| crystal | space group | theory | result |
|---|---|---|---|
| ordered Cs₀.₅Li₀.₅CuCl₂ | I222, orthorhombic | r2SCAN+rVV10 | shortest Cu–Cl distance 2.13 Å; shortest Li–Cl distance 2.37 Å; shortest Cs–Cl distance 3.46 Å |
| Ba₃Ag₂Sb₄ (barium silver antimonide) | C2/m, monoclinic | r2SCAN+rVV10 | shortest Ag–Sb distance 2.72 Å; shortest Ba–Sb distance 3.55 Å |
| Dy-Pt-In compound DyPt₄In₄ | P6₃/mmc, hexagonal | r2SCAN meta-GGA | shortest Pt–In distance 2.74 Å; shortest Dy–Pt distance 2.98 Å |
| Nb3Mn | Cmcm | r2SCAN meta-GGA | shortest Nb–Mn distance 2.78 Å; shortest Nb–Nb bond length 2.78 Å |
| beta-Pb3(PO4)2 | R-3m | r2SCAN+rVV10 | shortest P–O distance 1.54 Å; shortest Pb–O distance 2.36 Å |
| Ag₂SbTe | Amm2, orthorhombic | r2SCAN meta-GGA | shortest Ag–Sb distance 2.90 Å; shortest Ag–Ag bond length 3.00 Å; shortest Te–Te bond length 3.07 Å |
| Sc-Mg-Ga compound Sc₄Mg₃Ga | P4/mmm, tetragonal | r2SCAN meta-GGA | shortest Sc–Ga distance 2.93 Å; shortest Sc–Mg distance 3.08 Å |
| IrPd₃Ge₄ (iridium palladium germanide) | Pm, monoclinic | r2SCAN meta-GGA | shortest Ir–Ge distance 2.45 Å; shortest Pd–Ge distance 2.46 Å |
| KIrCl₆ (potassium iridium chloride) | C2/c, monoclinic | r2SCAN+rVV10 | shortest Ir–Cl distance 2.28 Å; shortest K–Cl distance 3.15 Å |
| LaYRuCu | F-43m | r2SCAN meta-GGA | shortest La–Cu distance 3.04 Å; shortest Y–Ru distance 3.04 Å |
| AcBeUN₃ (actinium beryllium uranium nitride) | P2₁/m, monoclinic | r2SCAN meta-GGA | shortest Be–N distance 1.68 Å; shortest U–N distance 2.22 Å; shortest Ac–N distance 2.65 Å |
| CaYAgTe₃ (calcium yttrium silver telluride) | P2₁/m, monoclinic | r2SCAN+rVV10 | shortest Ag–Te distance 2.79 Å; shortest Y–Te distance 3.06 Å; shortest Ca–Te distance 3.22 Å |
| Ti-Mn-Fe compound Ti₆Mn₅Fe | Immm, orthorhombic | r2SCAN meta-GGA | shortest Ti–Fe distance 2.59 Å; shortest Ti–Mn distance 2.60 Å |
| Pd₅SnGe (palladium tin germanide) | P4/mmm, tetragonal | r2SCAN meta-GGA | shortest Pd–Ge distance 2.50 Å; shortest Pd–Sn distance 2.84 Å |
| GdDyH2Br4 | P-6m2 | r2SCAN+rVV10 | shortest Dy–H distance 2.21 Å; shortest Gd–H distance 2.21 Å; shortest Dy–Br distance 2.91 Å; shortest Gd–Br distance 2.94 Å |
| PbCdZnCl₆ (lead cadmium zinc chloride) | P3̄1c, trigonal | r2SCAN+rVV10 | shortest Zn–Cl distance 2.46 Å; shortest Cd–Cl distance 2.62 Å; shortest Pb–Cl distance 2.89 Å |
| Sc-Au-Zn compound Sc₃Au₂Zn | P4/mmm, tetragonal | r2SCAN meta-GGA | shortest Sc–Au distance 2.89 Å; shortest Sc–Zn distance 2.90 Å |
| Ca3Ag8 | Im-3m | r2SCAN meta-GGA | shortest Ag–Ag bond length 2.78 Å; shortest Ca–Ag distance 3.12 Å |
| Ni2Mn3V(PO4)6 | P1 | r2SCAN+U | shortest P–O distance 1.49 Å; shortest Mn–O distance 1.85 Å; shortest V–O distance 1.85 Å; shortest Ni–O distance 2.02 Å |
| Ba-Ir-Ga compound Ba₄IrGa | C2/c, monoclinic | r2SCAN meta-GGA | shortest Ba–Ir distance 3.10 Å; shortest Ba–Ga distance 3.50 Å |
| TlAc(PO₄)₂ | R3̄, rhombohedral | r2SCAN meta-GGA | shortest P–O distance 1.54 Å; shortest Tl–O distance 2.25 Å; shortest Ac–O distance 2.80 Å |
| Y₄Fe₃B₆ (yttrium iron boride) | C2/m, monoclinic | r2SCAN meta-GGA | shortest B–B bond length 1.78 Å; shortest Fe–B distance 2.15 Å; shortest Fe–Fe bond length 2.47 Å; shortest Y–B distance 2.64 Å |
| Fe-Pt compound FePt₅ | Amm2, orthorhombic | r2SCAN meta-GGA | shortest Fe–Pt distance 2.64 Å; shortest Pt–Pt bond length 2.73 Å |
| C₄H₂N₂O₄ | P2₁2₁2₁, orthorhombic | r2SCAN+rVV10 | shortest H–N distance 1.02 Å; shortest C–O distance 1.20 Å |